formula; symmetry; theory; V/N [Å³ per atom]
GaAgSeTe; I2_12_12_1, no. 24; PET-OMat-S (machine-learned potential); 28.7